[hybrid DFT (HSE06)] Rb3BP2 (space group C2/c): calculated smallest direct band-gap energy Eg,dir = 2.56 eV